DFT results

Sr2HfTiO6 (space group I4/m), -1.5% biaxial strain in the (001) plane by DFT (PBEsol) => total energy per atom referenced to zero strain 5.927 meV per atom, average in-plane stress (tensile positive) -4.844 GPa
MgCd2ZnS4 (space group P3m1), +1% uniaxial strain along [1-100] by PET-OMat-S (machine-learned potential) => total energy per atom referenced to zero strain 0.417 meV per atom, uniaxial normal stress (compression negative) 0.550 GPa
corundum-type indium sesquioxide (space group R-3c), +2% biaxial strain in the (0001) plane by PBEsol+D3(BJ) => total energy per atom referenced to zero strain 9.649 meV per atom, average in-plane stress (tensile positive) 5.981 GPa
Fe2CoNi (space group Pmmm), +3% biaxial strain in the (100) plane, other dimensions held by MACE-MPA-0 (machine-learned potential) => total energy per atom referenced to zero strain 21.74 meV per atom, average in-plane stress (tensile positive) 9.849 GPa